crystal  system  functional  remark  result
Al vacancy near the interface of SiO2 on polar Al0.25Ga0.75N surfaces  0.6 Å into the Al0.25Ga0.75N from interface 1, the metal face, (0001), of Al0.25Ga0.75N against SiO2, at a site bonded to 3 N + 1 O  r2SCAN  one site in one model; includes a wider rearrangement of the stack; a broken-symmetry spin state; the same calculation in HSE06 missed its lab check  U_eff = E(q+1) + E(q−1) − 2E(q) at q = +1 0.05 eV; U_eff = E(q+1) + E(q−1) − 2E(q) at q = 0 -0.49 eV
C on Si's site near the interface of nitrided SiO2 on the polar faces of 4H-SiC  3.2 Å into the 4H-SiC from interface 1, the Si face, (0001), of 4H-SiC against nitrided SiO2, at a site bonded to 4 C  TASK  one site in one model; the same calculation in HSE06 missed its lab check  U_eff = E(q+1) + E(q−1) − 2E(q) at q = 0 1.87 eV
O-site N near the a-Al2O3/a-InGa3Zn2O8 interface  at a depth of 6.3 Å in amorphous InGa3Zn2O8 from interface 1, with 1 Ga, 2 In and 1 Zn nearest neighbors  HISS  one site in one model; includes a wider rearrangement of the stack; not converged with the cell's size; an unsure charge correction; its depth differs with its charge; the same calculation in HSE06 missed its lab check  U_eff = E(q+1) + E(q−1) − 2E(q) at q = +2 -0.92 eV
As vacancy in the interface region of Al2O3 on As-terminated In0.5Ga0.5As(001)  3.8 Å into the In0.5Ga0.5As from interface 1, the upper As-terminated (001) face of In0.5Ga0.5As against Al2O3, site bonded to 2 Ga + 2 In  TASK  one site in one model; includes a wider rearrangement of the stack; the same calculation in HSE06 missed its lab check  U_eff = E(q+1) + E(q−1) − 2E(q) at q = +2 -0.84 eV; U_eff = E(q+1) + E(q−1) − 2E(q) at q = +1 1.46 eV
interstitial O near the interface of monoclinic HfO2(001) on amorphous SiO2  0.3 Å into the monoclinic HfO2 from interface 2, bonded to 2 O at charge +2, bonded to 2 Hf + 1 Si at charge -2  TASK  one site in one model; the defect moves or rebonds away from this site; its depth differs with its charge; the same calculation in HSE06 missed its lab check  U_eff = E(q+1) + E(q−1) − 2E(q) at q = +1 2.23 eV; U_eff = E(q+1) + E(q−1) − 2E(q) at q = 0 0.47 eV
interstitial H near the interface of nitrided SiO2 on Si(110)  0.5 Å into the amorphous SiO2 from interface 1, bonded to 1 N at charge +1, bonded to 1 Si at charge -1  HSE06  one site in one model; the H stays a proton, with its electrons on the stack's own atoms; this method missed its lab check  U_eff = E(q+1) + E(q−1) − 2E(q) at q = 0 -0.59 eV
interstitial O near the interface of HfSiO4 on Si(001)  0.8 Å into the Si from interface 2, the lower (001) face of Si against HfSiO4, bonded to 2 Si at charge 0, bonded to 1 Hf + 1 Si at charge -2  r2SCAN  one site in one model; includes a wider rearrangement of the stack; the defect moves or rebonds away from this site; its depth differs with its charge; the same calculation in HSE06 missed its lab check  U_eff = E(q+1) + E(q−1) − 2E(q) at q = -1 -2.30 eV